When an In dopant on a Mg site (InMg) (site 1 of 2) in magnesium sulfide (MgS) (space group P63mc) (site fraction 1/16) is calculated with DFT (LDA) (remark: doubtful: the moment doesn't fit the electron count, so bands are partly filled on this k-mesh), the computed widest gap in the density of states around EF is 2.166 eV and the computed electronic gap between occupied and empty levels is 0.000 eV.